## wurtzite zinc oxide, vacancy–Mg defect pair (V_O–Mg_Zn), net spin 0 μB at charge +2 and 1 μB at charge +1
DD-r2SCAN results
remark: one charge is never the lowest (negative U); the pair isn't bound at some charges; such values missed their lab check
E(q = +2, Req of q = +1) − E(q = +2, Req of q = +2): 1.29 eV
Huang–Rhys factor in charge state +2, starting from the geometry of charge state +1: 71
energy of the effective phonon mode at charge +2, 1D configuration coordinate for the +2/+1 transition: 16 meV
energy of the effective phonon mode at charge +1, 1D configuration coordinate for the +2/+1 transition: 16 meV
PL FWHM (0 K, hole capture, initial charge +1): 0.43 eV

## 2H-aluminum nitride, Y–Mg defect pair (Y_Al–Mg_Al), charge +1, spin 1, about C1 symmetry, nucleus: Al with 4 N at 1.86 to 1.90 Å, 3.66 Å from the atom with the most spin
PBEsol on HSE06 geometries results
²⁷Al nuclear quadrupole coupling constant (NQCC): 3.14 MHz
net unpaired spin inside the atomic Voronoi polyhedron: -0.001 electrons

## zirconium silicate (ZrSiO₄) (space group I4₁/amd), vacancy–F defect pair (V_Si–F_O), charge -3, atom: Zr with 7 O at 1.99 to 2.42 Å and 1 F at 2.23 Å, 2.2 Å from the defect
PBEsol ΔSCF on r2SCAN geometries results
remark: such values missed their lab check, which had only other elements
EB(Zr 3d) − EB(Zr 3d, perfect crystal): -1.05 eV

## Be_i in a-SiN:H ([H] = 20 at.%), charge +2, Fermi level at mid-gap, mean over cells' lowest sites
PBEsol on r2SCAN geometries results
remark: not checked against measurements; the glass is a bond-switching model
solution energy with respect to elemental bulk Be: 0.53 eV
solution energy with a gas-phase Be atom as reference: -3.45 eV

## N vacancy near the interface of SiO2 on Si3N4 (model 2), 4.9 Å into the amorphous Si3N4 from interface 2, at a site bonded to 3 Si
HSE06 results
remark: one site in one model; a metastable level; not converged with the cell's size; this method missed its lab check; includes rebonding
E − EV of amorphous Si₃N₄ for the vertical -2 → -3 transition: 4.73 eV
Franck-Condon relaxation energy in charge state -3 after the vertical transition from -2: 1.58 eV
E − EV of amorphous Si₃N₄ for the vertical -3 → -2 transition: 1.93 eV
Franck-Condon relaxation energy in charge state -2 after the vertical transition from -3: 1.21 eV
configuration-coordinate difference ΔQ between the -2 and -3 charge states: 3.8 amu^½ Å

## clean m-HfO₂(1̄11), Si atom (bonded to 3 Cl and Si, and to O of the surface) of intact adsorbed Si2Cl6, coverage 0.76 per nm²
PBEsol ΔSCF on r2SCAN+rVV10 geometries results
remark: its lab check passed, but had no case like this; at best metastable, as a reacted form is lower
EB(Si 2p3/2) (adsorbate-free surface E_vac = 0, calibrated to one experimental line): 107.35 eV

## the reaction Pt(CH2CHCH2)* + O* → Pt(CH2CHCH)* + OH* on Pt(111)
rev-vdW-DF2 results
remark: this method missed its lab check
ETS − EIS, with the reactants adsorbed separately as the initial state: 1.38 eV

## amorphous In-Ga-Zn oxide (In:Ga:Zn = 5:1:3), O atom (bonded to 3 In and 1 Zn at 2.01 to 2.24 Å), defect-free, quenched sample 6
LAK on r2SCAN geometries results
remark: such values missed their lab check; a learned potential made the glass
¹⁷O C_Q: -2.21 MHz

## diamond (Fd-3m) with Sb on 3.12% of the C sites (5.5×10²¹ cm⁻³), periodic array of neutral dopants, at the undoped r2SCAN lattice, no spin-orbit coupling
HSE06 on r2SCAN geometries results
remark: not checked against measurements
valence band edge shift due to doping (lowest split component): -2.014 eV
spectral weight w of the lowest-lying state split from the VB edge: 12 %
energy shift upon doping of the second-lowest component of the split valence band maximum: 0.270 eV
second-lowest-sublevel spectral weight of the split valence band edge Ev: 81 %

## HfO2/SiO2 on Si0.75Ge0.25(001) strained to Si, Si vacancy with added 2 H (charge 0; 2.5 Å into the Si0.75Ge0.25 from the Si0.75Ge0.25/SiO2 interface at the channel's upper face; nearest its centre are H at 0.9 Å, H at 0.9 Å and Si at 2.3 Å) in a stack
PBEsol on HSE06 geometries results
remark: atoms' shifts narrowly missed their lab check; one small model of the interface; the alloy is an ordered stand-in
initial-state Si 2p BE with the defect minus that without it, for one atom 3.8 Å from the defect center: 0.22 eV
initial-state Si 2p BE with the defect minus that without it, for one atom 3.9 Å from the defect center: -0.11 eV
defect-induced initial-state Ge 2p binding-energy shift averaged over 2 atoms 3.9 Å from the defect center: -0.04 eV
initial-state Si 2p BE with the defect minus that without it, for one atom 4.1 Å from the defect center: -0.14 eV
initial-state O 1s BE with the defect minus that without it, for one atom 4.2 Å from the defect center: -0.01 eV
defect-induced initial-state Ge 2p binding-energy shift averaged over 2 atoms 4.3 Å from the defect center: -0.03 eV

## a bilayer of WSiGeN4 (N-Si-N-W-N-Ge-N from the bottom) on MoSi2N4 in AbBcBbA AbBcBbA stacking, sites lettered from the bottom, anions in capitals, strained to a common lattice
rev-vdW-DF2 results
remark: not checked against measurements
stacking energy relative to AbBcBbA BcCaCcB: 59.95 meV per unit cell
d_int (distance between the layers' facing atomic planes): 3.494 Å
Δφ (electrostatic potential in vacuum, above minus below): -547.7 mV

## transition state for acid hydrolysis of the Zr-O bond of Zr(OH)₃-OZr(OH)₃ (a ZrO₂ cluster model) by H₃O⁺ in water, 4 further explicit waters, etchant at 1 mol/L, hydrolysis; at this point: Zr-O breaks
B3LYP-D4/C-PCM results
distance between the central Zr and the leaving O: 3.095 Å
magnitude of the imaginary vibrational frequency: 127 1/cm